Relaxed structures from a DFT study of CH2CHO adsorbed on Pt(111)

They can include metastable forms and reference structures, such as a clean host or a free molecule. Learned potentials proposed many of the starting structures, and made any amorphous part.

A slab (C2H3OPt76), relaxed in rev-vdW-DF2 with the first 38 atoms held:
82
Lattice="12.1874 0 0 -6.0937 10.5546 0 0 0 25" pbc="T T F"
Pt 0 0 6
Pt 4.811 0.555 6
Pt 9.622 1.111 6
Pt 2.245 1.667 6
Pt 7.056 2.222 6
Pt -0.321 2.777 6
Pt 4.49 3.333 6
Pt 9.301 3.889 6
Pt 1.924 4.444 6
Pt 6.735 5 6
Pt -0.641 5.555 6
Pt 4.169 6.111 6
Pt -3.207 6.666 6
Pt 1.604 7.222 6
Pt 6.414 7.777 6
Pt -0.962 8.333 6
Pt 3.849 8.888 6
Pt -3.528 9.444 6
Pt 1.283 9.999 6
Pt 3.207 0.37 8.283
Pt 8.018 0.926 8.283
Pt 0.641 1.481 8.283
Pt 5.452 2.037 8.283
Pt 10.263 2.592 8.283
Pt 2.886 3.148 8.283
Pt 7.697 3.703 8.283
Pt 0.321 4.259 8.283
Pt 5.132 4.814 8.283
Pt -2.245 5.37 8.283
Pt 2.566 5.925 8.283
Pt 7.377 6.481 8.283
Pt 0 7.036 8.283
Pt 4.811 7.592 8.283
Pt -2.566 8.147 8.283
Pt 2.245 8.703 8.283
Pt -5.132 9.258 8.283
Pt -0.321 9.814 8.283
Pt 4.49 10.369 8.283
Pt 1.616 0.185 10.537
Pt 11.23 1.296 10.534
Pt 1.296 2.958 10.542
Pt -1.274 4.064 10.534
Pt 8.345 5.182 10.535
Pt 0.979 5.727 10.537
Pt 5.775 6.297 10.533
Pt -1.594 6.843 10.539
Pt 3.213 7.396 10.536
Pt -4.163 7.96 10.541
Pt 0.648 8.509 10.536
Pt 5.457 9.073 10.539
Pt -1.915 9.625 10.53
Pt 2.892 10.179 10.54
Pt 6.425 0.746 10.56
Pt 3.864 1.864 10.569
Pt 8.64 2.405 10.574
Pt 6.092 3.513 10.577
Pt 3.554 4.606 10.579
Pt 0.017 0.001 12.832
Pt 4.808 0.523 12.812
Pt 9.663 1.101 12.828
Pt 2.249 1.659 12.832
Pt -0.298 2.781 12.836
Pt 9.344 3.911 12.826
Pt 1.932 4.453 12.839
Pt 6.764 5.037 12.809
Pt -0.619 5.56 12.832
Pt 4.184 6.13 12.832
Pt -3.183 6.675 12.835
Pt 1.622 7.217 12.834
Pt 6.433 7.787 12.836
Pt -0.946 8.328 12.834
Pt 3.868 8.889 12.835
Pt -3.517 9.444 12.834
Pt 1.304 9.975 12.825
Pt 7.097 2.222 12.895
Pt 4.498 3.337 12.989
C 4.653 3.252 15.034
O 6.905 2.294 15.069
H 3.838 2.611 15.43
H 4.459 4.253 15.469
C 5.903 2.749 15.631
H 5.95 2.769 16.742

A slab (C2H3OPt76), relaxed in rev-vdW-DF2 with the first 38 atoms held:
82
Lattice="12.1874 0 0 -6.0937 10.5546 0 0 0 25" pbc="T T F"
Pt 0 0 6
Pt 4.811 0.555 6
Pt 9.622 1.111 6
Pt 2.245 1.667 6
Pt 7.056 2.222 6
Pt -0.321 2.777 6
Pt 4.49 3.333 6
Pt 9.301 3.889 6
Pt 1.924 4.444 6
Pt 6.735 5 6
Pt -0.641 5.555 6
Pt 4.169 6.111 6
Pt -3.207 6.666 6
Pt 1.604 7.222 6
Pt 6.414 7.777 6
Pt -0.962 8.333 6
Pt 3.849 8.888 6
Pt -3.528 9.444 6
Pt 1.283 9.999 6
Pt 3.207 0.37 8.283
Pt 8.018 0.926 8.283
Pt 0.641 1.481 8.283
Pt 5.452 2.037 8.283
Pt 10.263 2.592 8.283
Pt 2.886 3.148 8.283
Pt 7.697 3.703 8.283
Pt 0.321 4.259 8.283
Pt 5.132 4.814 8.283
Pt -2.245 5.37 8.283
Pt 2.566 5.925 8.283
Pt 7.377 6.481 8.283
Pt 0 7.036 8.283
Pt 4.811 7.592 8.283
Pt -2.566 8.147 8.283
Pt 2.245 8.703 8.283
Pt -5.132 9.258 8.283
Pt -0.321 9.814 8.283
Pt 4.49 10.369 8.283
Pt 6.416 0.72 10.536
Pt 11.236 1.284 10.53
Pt 3.856 1.845 10.541
Pt 8.666 2.389 10.532
Pt 1.293 2.958 10.536
Pt 6.102 3.505 10.528
Pt -1.273 4.064 10.538
Pt 3.546 4.63 10.539
Pt 0.968 5.737 10.533
Pt 3.22 7.4 10.54
Pt 0.639 8.504 10.529
Pt 2.902 10.165 10.537
Pt 1.616 0.175 10.554
Pt 8.35 5.18 10.551
Pt 5.799 6.309 10.565
Pt -1.631 6.839 10.597
Pt -4.163 7.963 10.559
Pt 5.475 9.052 10.563
Pt -1.943 9.617 10.576
Pt -0.006 0.017 12.815
Pt 4.84 0.556 12.833
Pt 9.638 1.091 12.83
Pt 2.263 1.684 12.834
Pt 7.08 2.199 12.83
Pt -0.296 2.772 12.835
Pt 4.504 3.326 12.834
Pt 9.328 3.839 12.819
Pt 1.953 4.441 12.832
Pt 6.732 4.95 12.805
Pt -0.581 5.53 12.833
Pt 4.195 6.108 12.837
Pt 1.641 7.214 12.832
Pt -0.908 8.335 12.828
Pt 3.875 8.878 12.845
Pt 1.309 9.987 12.831
Pt -3.141 6.608 12.894
Pt -3.517 9.48 12.932
Pt 6.458 7.776 12.959
O 8.328 6.676 14.845
C 7.556 7.754 14.922
C -3.956 9.075 14.938
H -4.581 9.879 15.346
H -2.967 9.024 15.418
H 6.646 7.62 15.541

A slab (C2H3OPt76), relaxed in rev-vdW-DF2 with the first 38 atoms held:
82
Lattice="12.1874 0 0 -6.0937 10.5546 0 0 0 25" pbc="T T F"
Pt 0 0 6
Pt 4.811 0.555 6
Pt 9.622 1.111 6
Pt 2.245 1.667 6
Pt 7.056 2.222 6
Pt -0.321 2.777 6
Pt 4.49 3.333 6
Pt 9.301 3.889 6
Pt 1.924 4.444 6
Pt 6.735 5 6
Pt -0.641 5.555 6
Pt 4.169 6.111 6
Pt -3.207 6.666 6
Pt 1.604 7.222 6
Pt 6.414 7.777 6
Pt -0.962 8.333 6
Pt 3.849 8.888 6
Pt -3.528 9.444 6
Pt 1.283 9.999 6
Pt 3.207 0.37 8.283
Pt 8.018 0.926 8.283
Pt 0.641 1.481 8.283
Pt 5.452 2.037 8.283
Pt 10.263 2.592 8.283
Pt 2.886 3.148 8.283
Pt 7.697 3.703 8.283
Pt 0.321 4.259 8.283
Pt 5.132 4.814 8.283
Pt -2.245 5.37 8.283
Pt 2.566 5.925 8.283
Pt 7.377 6.481 8.283
Pt 0 7.036 8.283
Pt 4.811 7.592 8.283
Pt -2.566 8.147 8.283
Pt 2.245 8.703 8.283
Pt -5.132 9.258 8.283
Pt -0.321 9.814 8.283
Pt 4.49 10.369 8.283
Pt 6.413 0.736 10.535
Pt 3.839 1.842 10.537
Pt 8.66 2.398 10.528
Pt 1.28 2.953 10.543
Pt 6.09 3.512 10.538
Pt -1.283 4.061 10.537
Pt 3.524 4.624 10.535
Pt 8.338 5.177 10.54
Pt 0.966 5.733 10.535
Pt 5.774 6.29 10.536
Pt -1.602 6.844 10.54
Pt -4.164 7.957 10.533
Pt 0.641 8.512 10.54
Pt -1.929 9.626 10.535
Pt 1.58 0.173 10.579
Pt 11.237 1.277 10.571
Pt 3.222 7.421 10.571
Pt 5.457 9.078 10.575
Pt 2.895 10.169 10.562
Pt 4.809 0.554 12.834
Pt 9.603 1.145 12.813
Pt 2.257 1.667 12.837
Pt 7.052 2.223 12.832
Pt -0.322 2.794 12.834
Pt 4.492 3.322 12.833
Pt 9.301 3.893 12.834
Pt 1.924 4.437 12.837
Pt 6.738 4.986 12.836
Pt -0.644 5.555 12.832
Pt 4.175 6.075 12.83
Pt -3.202 6.66 12.835
Pt 1.584 7.204 12.827
Pt 6.437 7.746 12.81
Pt -0.962 8.329 12.834
Pt -3.511 9.433 12.831
Pt 1.262 10.005 12.827
Pt 3.837 8.866 12.893
Pt 0.005 0.005 12.985
C 5.952 10.469 15.031
O 4.006 8.986 15.07
H -0.306 0.939 15.425
H -5.267 10.154 15.468
C 4.899 9.631 15.63
H 4.896 9.581 16.742
